compound  space group  system  functional  remark  result
alpha-quartz SiO2  -  Sn_Si–S_O center, charge -1, spin 1/2, about C1 symmetry, nucleus: O with 2 Si at 1.61 Å, 3.33 Å from the atom with the most spin  HSE  -  integrated p spin density inside the atomic PAW sphere 0.007 electrons
AlN  -  point defect Mo_Al, charge -1, spin 2, about C1 symmetry  r2SCAN on HSE06 geometries  -  total spin population on the Al atoms 0.43 electrons; total spin population on the Mo atoms 2.81 electrons; total spin population on the N atoms 0.76 electrons
reaction MoH(Cp)* → MoH* + (Cp)* on Mo(110)  -  -  harmonic transition-state theory on r2SCAN+rVV10//rev-vdW-DF2  the same calculation in rev-vdW-DF2 missed its lab check on barriers; an adsorbate's ring lies on the surface, and has nearly left its metal  log10 of the forward rate constant in s⁻¹ at 200 °C 7.9; log10 of the forward rate constant in s⁻¹ at 300 °C 8.8; log10 of the forward rate constant in s⁻¹ at 400 °C 9.4
Al2O3-on-GaN heterostructure with (0001) substrate orientation  -  N atom (bonded to 4 Ga at 1.90 to 1.95 Å; 3.2 Å from the defect's centre; 1.7 Å into the GaN from the interface at the Ga face (0001) of GaN) at an N vacancy with added O (charge +1; 1.5 Å into the GaN from the interface at the Ga face (0001) of GaN) in a stack  PBEsol ΔSCF on HSE06 geometries  atoms' shifts narrowly missed their lab check; one small model of the interface; the glass has partly ordered  N 1s XPS peak shift towards higher binding energy from the mean peak position inside defect-free GaN 0.40 eV; nitrogen 1s chemical shift excluding final-state screening, referred to the average photoemission line inside the GaN without the defect 0.26 eV; ΔE_B(N 1s), final-state component, referred to the average line inside the GaN in the defect-free structure 0.14 eV
SiGe (F-43m) with Zn on 1.56% of the Ge sites (3.7×10²⁰ cm⁻³)  -  ordered alloy, periodic array of neutral dopants, at the undoped r2SCAN lattice, no spin-orbit coupling  TASK on r2SCAN geometries  the same calculation in HSE06 missed its lab check  calculated host band gap change from the same number of free holes alone (jellium countercharge, no dopant atoms) 0.018 eV; Drude effective mass of the pure host with as many valence-band holes on a homogeneous negative background 0.294 mₑ; unscreened ħω_p (undoped host, same hole concentration in jellium) 1.85 eV
gas-phase reaction InMe2(NiPr2) → InMe2 + NiPr2  -  -  a collision-limit estimate on PBE0-D3(BJ)  not checked against measurements  log10 of an upper bound on the high-pressure rate constant in s⁻¹ at 300 °C -1.8; log10 of an upper bound on the high-pressure rate constant in s⁻¹ at 400 °C 1.5
monoclinic HfO2  -  Si_Hf–Mg_Hf center, charge -1, spin 1/2, about C1 symmetry, nucleus: Si with 5 O at 1.67 to 1.84 Å, part of the defect, 1.72 Å from the atom with the most spin  DD-PBE0 on HSE06 geometries  this charge is never the stable one; the isotropic part lacks core polarization  A_iso(²⁹Si) 21.4 MHz; A_dip(²⁹Si) (A∥ = A_iso + 2A_dip) -0.55 MHz
Ni2Al3  P-3m1, trigonal  B diffusing interstitially, at rest B takes a site of Ni and pushes that atom out  r2SCAN+rVV10 on rescaled r2SCAN geometries  not checked against measurements; the lowest interstitial has a host atom off its site, which may take a high barrier to reach; in the undisturbed crystal it would dissolve less, bind to vacancies more strongly and perhaps move faster; reaching this path from the most stable site may cost more  diffusion barrier in the (001) plane without zero-point correction 0.93 eV; E_m in the (001) plane (incl. r2SCAN ZPE) 0.93 eV
3C-SiC  F-43m, cubic  point defect Au_Si, 3C polytype, charge 0, spin 3/2, about Td symmetry  PBEsol on HSE06 geometries  -  total spin population on the Au atoms 0.53 electrons; total spin population on the C atoms 2.06 electrons; total spin population on the Si atoms 0.40 electrons
amorphous In-Zn oxide (In:Zn = 1:1)  -  Zn atom (bonded to 4 O; 2.85 Å from the defect) at an O vacancy (charge +2; the missing O was bonded to 2 In and 2 Zn; nearest metals Zn at 2.4 Å, In at 2.5 Å, Zn at 2.7 Å, In at 2.8 Å and Zn at 2.9 Å)  HSE06 on r2SCAN geometries  such values missed their lab check; a learned potential made the glass  ⁶⁷Zn quadrupole coupling constant (C_Q) 21.0 MHz
alpha-Al2O3  R-3c, rhombohedral  point defect Ni_i, charge +1, spin 1/2, about Ci symmetry, nucleus: Ni with 6 O at 2.01 to 2.13 Å and 2 Al at 2.18 Å, part of the defect and with the most spin  r2SCAN on HSE06 geometries  -  net spin within the atom's Voronoi cell 0.882 electrons
[ScCl2(OH)(H2O)3] in water  -  distorted octahedral, singlet  B3LYP-D4/C-PCM with no outer waters  -  oxygen–hydrogen bond length for the most positive hydrogen 0.971 Å; ZPE 227.2 kJ/mol; scandium coordination number (CN) 6